DFT results

SbF$_{3}$ (C2/m); r²SCAN+rVV10; electron mass (at 21° from c): 0.87 m_e; electron mass (at 6° from [101]): 1.2 m_e; electron mass (along b): 1.5 m_e
Ca3In2Ge4 (C2/m); r²SCAN; states at the Fermi level per eV per atom of its element (Ca 3d): 0.079; states at the Fermi level per eV per atom of its element (In 5s): 0.046; states at the Fermi level per eV per atom of its element (In 5p): 0.049; states at the Fermi level per eV per atom of its element (Ge 4s): 0.018; states at the Fermi level per eV per atom of its element (Ge 4p): 0.11
Y$_{6}$GaAl$_{5}$ (Cmmm); r²SCAN; mean Bader basin volume (Y): 17.6 Å³; mean Bader basin volume (Ga): 28.4 Å³; mean Bader basin volume (Al): 28.9 Å³
Y$_{6}$Bi$_{3}$SbSe$_{2}$ (C2/m); r²SCAN+rVV10; resistivity times mean free path along worst axis: 30.0 ×10⁻¹⁶ Ω m²
ErTb2K3O6 (C2/m); r²SCAN; distance to the next valence band: 0.00 eV
BiInIrO$_{6}$ (P-31c); r²SCAN; log moment slope with log volume: 1.21; hydrostatic bulk modulus: 110 GPa
Yb$_{2}$NiIrO$_{6}$ (C2/m); HSE; computed band gap: 0.59 eV
Li$_{2}$TeO$_{3}$ (C2/c); r²SCAN+rVV10; elastic constant (C11): 36.2 GPa; elastic constant (C12): 32.6 GPa; elastic constant (C13): 9.8 GPa; elastic constant (C22): 110 GPa; elastic constant (C23): 15.2 GPa; elastic constant (C33): 32.8 GPa
Zr$_{2}$CoCu (Fm-3m); r²SCAN with spin–orbit coupling; orbital moments (spins along a, Zr): -0.009 μB; orbital moments (spins along a, Co): 0.058 μB; orbital moments (spins along a, Cu): 0.006 μB
Fe$_{2}$AlGe (Pm-3m); r²SCAN; field gradient Vzz (Fe): -1.52 ×10²¹ V/m²; field gradient's asymmetry (Fe): 0.01
GaNbO$_{4}$ (Pnc2); r²SCAN; shear modulus: 73.7 GPa; Young's modulus: 197 GPa; Poisson ratio: 0.34; density: 5.89 g/cm³; hydrostatic bulk modulus: 196 GPa; universal anisotropy index: 0.49
Bi$_{2}$NiF$_{8}$ (C2/m); r²SCAN+U+rVV10; elastic constant (C11): 122 GPa; elastic constant (C12): 65.5 GPa; elastic constant (C13): 67.4 GPa; elastic constant (C22): 187 GPa; elastic constant (C23): 76.4 GPa; elastic constant (C33): 57.8 GPa